DFT results

When an As vacancy with added H near the interface of Al2O3 on In-terminated InAs(001) (2.0 Å into the InAs from interface 1, the upper cation-terminated (001) face of InAs against Al2O3) is calculated with HSE06 (remark: one site in one model; includes a wider rearrangement of the stack; the defect moves or rebonds away from this site; its depth differs with its charge; not checked against measurements), the binding energy (positive if bound) relative to interstitial H 7.0 Å into the InAs (Fermi level at the VBM of InAs) is -0.35 eV and the binding energy (positive if bound) relative to interstitial H 7.0 Å into the InAs (Fermi level at mid-gap of InAs) is -0.1 eV.
When the band of the bend of OH bonded to two Hf (the 5th highest in wavenumber of 6 such; one mode per cell) on amorphous HfO2 with 6.7 OH per nm² (1.2 nm² cell) is calculated with rev-vdW-DF2 (remark: such values missed their lab check in r2SCAN+rVV10; one small patch, and a learned potential made the glass), the harmonic wavenumber is 646 cm-1.
We ran r2SCAN ΔSCF on r2SCAN+rVV10 geometries on a surface Ta atom (bonded to 10 Ta, and to 2 Cl of the adsorbate; level with the adsorbate-free surface's top heavy atom) beside reacted WCl5 (split into ClW (on Ta) and 4 × Cl (on Ta)) on clean Ta(110) (at a coverage of 0.81/nm²) (remark: its lab check passed, but had no case like this; other products may be lower) and found that its core-level Ta 4f7/2 binding energy (from the Fermi level, calibrated to one measured line) is 22.21 eV, its core-level Ta 4f7/2 binding-energy shift (relative to the substrate's own line) is 0.64 eV, its initial-state part of the Ta 4f7/2 shift (relative to the substrate's own line) is 0.75 eV and its final-state (screening) part of the Ta 4f7/2 shift (relative to the substrate's own line) is -0.11 eV.
We ran r2SCAN ΔSCF on r2SCAN+rVV10 geometries on a C atom (in C8H13Pt; bonded to 3 C and Pt) of reacted Pt(MeCp)Me3 (split into C8H13Pt (on Ge) and CH3 (on Ge)) on bare (100)-oriented germanium surface with asymmetric dimers in a primitive (2×2) pattern (at a coverage of 0.78/nm²) (remark: its lab check passed, but had no case like this; other products may be lower) and found that its core-level C 1s binding energy (from the vacuum level of the adsorbate-free surface, calibrated to one measured line) is 289.82 eV.
We ran r2SCAN with a full core hole on an O atom (neighbours Ga at 1.89 Å (which has 5 O), In at 2.07 Å (5 O), In at 2.24 Å (5 O)) in amorphous In-Ga-Zn oxide (In:Ga:Zn = 4:1:1) (defect-free, quenched sample 5, 1 eV broadening, energy scale calibrated to ZnO's measured peak) (remark: not checked against measurements; a learned potential made the glass) and found that its peak cross-section of the O K-edge absorption (1st of 3 peaks) is 0.93 Mb, its peak cross-section of the O K-edge absorption (2nd of 3 peaks) is 0.70 Mb and its peak cross-section of the O K-edge absorption (3rd of 3 peaks) is 0.45 Mb.
When the etch step XeF2(g) → F (on 1 Si) + XeF (on 1 Ge) (XeF2 breaking its Xe-F bond) on bare Si0.5Ge0.5(100) surface, buckled-dimer p(2×2) phase (lateral cell size: 1.22 nm²) is calculated with rev-vdW-DF2//r2SCAN+rVV10 (remark: not checked against measurements; one random arrangement of the alloy), the reaction energy (from the separated reactants to the product) is -3.76 eV.
We ran r2SCAN on r2SCAN+rVV10 geometries on the reaction Ge-Se + NH3 → Ge-NH2 + H-Se of one molecule with one Ge-Se bond in amorphous GeSe (at one 2.4 Å bond picked as typical, with the attacked Ge bonded to 4 Se, and the leaving Se to 2 Ge at an angle of 98° to the bond) (remark: barely checked against measurements; a learned potential made the glass; probably about 0.2 eV too low, to judge by coupled cluster on molecules; a higher saddle may lie on the way) and found that its transition-state energy (relative to the free gas and the empty glass) is 1.88 eV.
When cadmium-doped GaAlAs2 (P-4m2) containing 3.4×10²⁰ cm⁻³ of substitutional Cd_Al (3.12% of that sublattice) (non-SOC calculation, ordered alloy host at its undoped r2SCAN lattice constants, periodic neutral impurity array) is calculated with LAK on r2SCAN geometries (remark: the same calculation in HSE06 missed its lab check), the calculated change in the band gap (undoped host with as many holes in jellium) is 0.004 eV, the rise of the absorption edge (undoped host with as many holes in jellium) is 0.156 eV, the optical effective mass (undoped host with as many holes in jellium) is 0.484 m_e and the unscreened plasma energy (undoped host with as many holes in jellium) is 0.988 eV.
When ZrCl4 adsorbed on fluorinated α-Al2O3(0001), with 5.1 terminal F and 5.1 bridging F per nm² (coverage 0.73 per nm², intact) is calculated with ωB97M-V//r2SCAN+rVV10 (remark: not checked against measurements), the adsorption energy (negative if bound) is -1.16 eV.
When CH2C(C)CH adsorbed on Al-terminated D023-ZrAl3(110) is calculated with optB88-vdW//rev-vdW-DF2 (remark: the same calculation in rev-vdW-DF2 missed its lab check), the formation energy (against CH4(g) and H2(g)) is 4.34 eV.
When Zr segregated to the coincidence interface between Cu(111) and C-terminated 3C-SiC(-1-1-1) (Γ = 1/0.72 atoms/nm², 13:9 interface supercell, twisted by 13.9°, SiC lattice strained -1.4% and -1.4%) is calculated with RPBE (remark: the same calculation in r2SCAN missed its lab check; an idealized interface, with no sites tried inside the SiC; includes a transfer of charge that parted faces wouldn't have), the Rice-Wang change in the work of separation per solute atom (negative if embrittling) (solute on the SiC fracture surface) is -1.19 eV.
We ran HSE06 on In on Si's site near the interface of pseudomorphic Si0.75Ge0.25 on Si(001) (d = 2.0 Å into Si from interface 1, 4 bonded Si neighbours) (remark: one site in one model; one charge is only metastable; this method missed its lab check) and found that its transition level above valence band of Si0.75Ge0.25 (0/-1) is -0.08 eV, its transition level below conduction band of Si0.75Ge0.25 (0/-1) is 0.99 eV, its transition level above valence band of Si (0/-1) is 0.18 eV and its transition level below conduction band of Si (0/-1) is 0.95 eV.